Computed values

[PET-MAD (a learned potential)] carbon diffusion via the Si¹⁺-O-Si⁴⁺ pathway in Si(110)/SiO2 interface model A (across path 8, ∠Si-O-Si = 135°) at a strain of -0.1%: formation energy referenced to the atom in crystalline Si = 2.53 eV, E_mig = 2.11 eV
[PET-MAD (a learned potential)] O jump across site 48 (Si-O-Si bond angle of 166°) along Ge(on Si⁴⁺ site)-SiH2(on O site)-Si⁴⁺ in model C of amorphous SiO2 strained by +2.0%: formation energy referenced to the atom in crystalline Si = 0.000824 eV, reaction energy of the hop = -1.01 eV
[PET-MAD (a learned potential)] Ge jump across Si(II)-O-Si(IV) bridge no. 3 (bond angle 126°) in model A of the SiO2/Si(001) interface at a strain of -5.0%: formation energy referenced to the atom in crystalline Si = 2.99 eV, reaction energy of the hop = 1.22 eV
[PET-MAD (a learned potential)] Bi migration along the Si⁰-Si³⁺-O path at the Si(001)/SiO2 interface under +6.0% strain (model B, entry 5, Si-Si bond length 2.34 Å, Si-O-Si bond angle 137°): formation energy referenced to the atom in crystalline Si = -0.188 eV, E_mig = 0.909 eV
[DFT-HSE06] As migration along the O-Si⁴⁺-O path at the Si(111)/SiO2 interface (model D, around site 18, Si-O-Si angles 138° and 131°): formation energy referenced to the atom in crystalline Si = 3.68 eV, reaction energy of the hop = 0.974 eV
[PET-MAD (a learned potential)] S diffusing via O-Si⁴⁺-O in a-SiO2 (model C, site 138, Si-O-Si bond angles of 162° and 117°): formation energy referenced to the atom in crystalline Si = 3.32 eV, reaction energy of the hop = -2.41 eV
[PET-MAD (a learned potential)] N migration along O-Si⁴⁺-O at the Si(110)/SiO2 interface under +2.4% strain (model C, around site 28, Si-O-Si angles 142° and 130°): formation energy referenced to the atom in crystalline Si = 3.42 eV, reaction energy of the hop = -0.417 eV
[PET-MAD (a learned potential)] Cs diffusion via the O–Si⁴⁺–O path around site 5 (∠Si–O–Si = 124° and 117°) in Si(111)/SiO2 interface model A at a strain of -2.4%: formation energy referenced to the atom in crystalline Si = -3.89 eV, reaction energy of the hop = -1.98 eV
[PET-MAD (a learned potential)] Sb hopping along Si²⁺-O-Si⁴⁺ at a rough Si(001)/SiO2 interface (across 27: Si-O-Si 160°) at -4.0% strain: formation energy referenced to the atom in crystalline Si = 3.83 eV, E_mig = 0.485 eV
[r²SCAN (CP2K, relaxed)] Ge hopping along Si⁰-Ge(for Si³⁺)-CH2(for O) at a Si(110)/SiO2 interface, model G (entry 7: Si-Si 2.42 Å, Si-O-Si 128°) at +4.0% strain: formation energy referenced to the atom in crystalline Si = 1.76 eV, reaction energy of the hop = 0.0379 eV
[DFT-HSE06] Pd migration along Si⁴⁺-O-Si⁴⁺ in a-SiO2 (model D, site 6, Si-O-Si bond angle 116°): formation energy referenced to the atom in crystalline Si = 2.01 eV, E_mig = 0.469 eV
[PET-MAD (a learned potential)] Te hopping along O-Si⁴⁺-O at a Si(001)/SiO2 interface, model A (around 32: Si-O-Si 167° and 165°): formation energy referenced to the atom in crystalline Si = 2.87 eV, E_mig = 1.04 eV
[r²SCAN (CP2K, on a learned potential's structure)] Si hopping along Si⁰-Si²⁺-O at a Si(001)/SiO2 interface, model A (entry 7: Si-Si 2.40 Å, Si-O-Si 136°) at -7.0% strain: formation energy referenced to the atom in crystalline Si = 4.06 eV, E_mig = 0.508 eV
[r²SCAN (VASP, on a learned potential's structure)] O hopping along Si²⁺-NH(for O)-Si⁴⁺ at a Si(001)/SiO2 interface, model B (across 22: Si-O-Si 151°): formation energy referenced to the atom in crystalline Si = 2.61 eV, E_mig = 1.38 eV
[PET-MAD (a learned potential)] Si diffusion hop via Si³⁺-O-C with C substituted for Si⁴⁺ in model D of the Si(110)/SiO2 interface (across 32, Si-O-Si angle 178°) at a strain of +4.0%: formation energy referenced to the atom in crystalline Si = 2.52 eV, reaction energy of the hop = -1.62 eV
[PET-MAD (a learned potential)] Si hopping along Si⁰-Pb(for Si²⁺)-O at a Si(001)/SiO2 interface, model A (entry 38: Si-Si 2.34 Å, Si-O-Si 143°): formation energy referenced to the atom in crystalline Si = 3.77 eV, reaction energy of the hop = -3.22 eV